Simulation summary

pristine InP(110), O atom (bonded to Ru, and to In of the surface; one of 2 alike) of intact adsorbed RuO4, coverage 0.68 per nm²; HSE06 ΔSCF on r²SCAN+rVV10 geometries (remark: not checked against measurements; partly dissociated, with a bond stretched by over 18%; at best metastable, as a reacted form is lower; less sure, as electrons probably drifted into a level that the hole pulls down); core-level O 1s binding-energy shift (relative to O bonded to Ru in gaseous RuO4) -4.48 eV
amorphous indium gallium oxide with an atomic In:Ga ratio of 2:1, O atom (bonded to 1 In and 2 Ga; 2.56 Å from the defect) at interstitial H (charge -1; as H on metal; nearest metals Ga at 1.6 Å, In at 2.1 Å, Ga at 3.0 Å, Ga at 3.1 Å and Ga at 3.4 Å); LAK on r²SCAN geometries (remark: such values missed their lab check; a learned potential made the glass; usually not the lowest form at this charge); quadrupole coupling C_Q of ¹⁷O 4.31 MHz
Si0.5Ge0.5(100)(2×1)-H with all dimer atoms singly H-terminated, reaction Si-H* + SiH3(NiPr2) → Si-SiH3* + HNiPr2 (ligand exchange on a hydrogen-ended surface), 1.22 nm² cell; r²SCAN+rVV10 (remark: not checked against measurements; a higher saddle may lie on the way; one random arrangement of the alloy; the by-product is still bonded); reverse barrier (from the adsorbed products) 0.48 eV
monoclinic (P21/c) HfO2 with Ca on 3.12% of the cation sites, compensating vacancies on 1.56% of the O sites and uncompensated vacancies on 1.56% of the O sites, stress-free, one quasi-random Hf31CaO62 cell; DFT-LDA (remark: not checked against measurements); mean static permittivity (at fixed strain) 17.5; mean optical permittivity 5.13; lowest principal static permittivity (at fixed strain) 14.4; middle principal static permittivity (at fixed strain) 18.2; highest principal static permittivity (at fixed strain) 19.7
amorphous InGaZnO4 surface with 6.9 OH groups per nm², band of the Si-H stretch of SiH2 bonded to N and O (the lower in wavenumber of 2 such; one mode per cell) at the reacting site before the step O-H* + O-SiH2(NHtBu)* → (O)2SiH2* + tBuNH2 (earlier: SiH2(NHtBu)2 binds at O-H and loses NHtBu as tBuNH2), 1.2 nm² cell; r²SCAN+rVV10 (remark: such values missed their lab check in r2SCAN+rVV10; one small patch, and a learned potential made the glass); harmonic wavenumber 2156 cm-1; anharmonic wavenumber (Morse estimate) 2077 cm-1; harmonic wavenumber with D in place of H 1548 cm-1
Al1 C1 Ti2 [No. 194], bound He–vacancy pair, with the vacancy on the Ti site,; r2SCAN meta-GGA (remark: not checked against measurements; the lone vacancy reconstructs, with one Al atom moved from its own site to a site of Ti); log10 of the vacancies per host atom needed to trap half of the He (100 °C) -25.7; log10 of the vacancies per host atom needed to trap half of the He (400 °C) -14.5; log10 of the vacancies per host atom needed to trap half of the He (800 °C) -9.3
reactant complex (RC) for the insertion reaction SiH3N(CH3)2 + GeH2 → CH3N(CH3)SiH2GeH3 in the gas phase, singlet; r²SCAN-D4//ωB97X-D3(BJ) (remark: not checked against measurements); enthalpy at 298 K relative to the separated reactants -115.0 kJ/mol
amorphous In-Ga oxide (In:Ga = 1:2), O atom (bonded to 3 Ga at 1.79 to 1.93 Å), defect-free, quenched sample 4; LAK on r²SCAN geometries (remark: such values missed their lab check; a learned potential made the glass; the sign means little, as η is near 1); quadrupole coupling C_Q of ¹⁷O 4.20 MHz